Calculated properties

When amorphous indium gallium oxide (1:2 In:Ga) with one O replaced by N (O site originally coordinated by three Ga at 1.90, 1.90 and 1.97 Å and one In at 2.54 Å) is calculated with HSE06 (relaxed in HSE06) (remark: a learned potential made the glass; not checked against measurements, and a related check on crystals missed; the RPA puts such levels lower in energy; one site in one model), the transition level below conduction band (+1/-1) is 1.50 eV. We ran r²SCAN+rVV10 on wurtzite GaN with La on 16.7% of the cation sites ((0001) film at +1% biaxial strain, one quasi-random Ga40La8N48 cell) and found that its density is 6.164 g/cm³, its effective polar phonon frequency (perpendicular to c) is 449 cm-1 and its effective polar phonon frequency (along c) is 419 cm-1. We ran scalar-relativistic ωB97M-V on an isolated system of one neutral rhodium atom and one neutral palladium atom (pair energy minus the sum of the isolated-atom energies, lowest state found) (remark: not checked against measurements) and found that its interaction energy (0.35 Å apart) is 8241.7 eV, its interaction energy (0.4 Å apart) is 5642.8 eV, its interaction energy (0.45 Å apart) is 4021.4 eV, its interaction energy (0.5 Å apart) is 2964.5 eV, its interaction energy (0.6 Å apart) is 1691.6 eV and its interaction energy (0.7 Å apart) is 976.0 eV. We ran r²SCAN on r²SCAN+rVV10 geometries on a Cl atom (no bond to the surface; accepting 2 H bonds from O) of reacted Si(nPr)Cl3 (split into C3H7Cl2Si (on O) and Cl (with no bond to the surface)) on amorphous Al2O3 with 7.2 OH groups/nm² (adsorbate coverage of 0.90 per nm²) (remark: one small patch, and a learned potential made the glass; the surface is metastable, as it has a lower form; other products may be lower) and found that its Bader charge of Cl (ground state) is -0.73 e, its Bader charge of Cl (with the core hole, counting its charge) is 0.06 e and its adsorbate's gain of Bader electrons with the core hole (which overstates the charge transfer) is 0.16. We ran r²SCAN with half a core hole on an O atom (neighbours Ga at 1.85 Å (which has 4 O), Zn at 1.96 Å (4 O), Zn at 2.03 Å (4 O), In at 2.35 Å (6 O)) in InGaZnO4 (amorphous) (pristine, quenched model 3, 1 eV broadening, energies calibrated against the measured ZnO peak) (remark: not checked against measurements; a learned potential made the glass) and found that its peak cross-section of the O K-edge absorption (1st of 3 peaks) is 0.95 Mb, its peak cross-section of the O K-edge absorption (2nd of 3 peaks) is 1.33 Mb and its peak cross-section of the O K-edge absorption (3rd of 3 peaks) is 0.39 Mb. When the reactant complex of the gas-phase reaction Mo(cyclo[CH2CHCHCHCHCHCH])(CO)2 + C6H5OH → MoH(cyclo[CH2CHCHCHCHCHCH])(OC6H5)(CO)2 (singlet; second reactant: a molecular model of a phenolic hydroxyl; surface modeled: an oxidised carbon mask, or a resist) is calculated with ωB97M-V//ωB97X-D3(BJ) (remark: not checked against measurements), the enthalpy at 298 K relative to the separated reactants is -79.0 kJ/mol. When Cu self-diffusion along the Σ11 (113)[1-10] symmetric tilt grain boundary in fcc Cu is calculated with r2SCAN meta-GGA (remark: this method missed its lab check), the activation energy including any defect formation (along [1-10]) is 1.27 eV, the activation energy including any defect formation (along [33-2]) is 1.74 eV and the activation energy in the easiest direction minus the bulk's is -0.69 eV. When a Si dangling bond (backed by three Si, a model of the Pb1 centre) near the interface of Si(001)/SiO2 interface, model 4 (z = 0.8 Å into Si, with z = 0 at interface 2) is calculated with TASK (remark: one site in one model; the same calculation in HSE06 failed its lab check), the transition level above valence band of Si (0/-1) is 0.83 eV.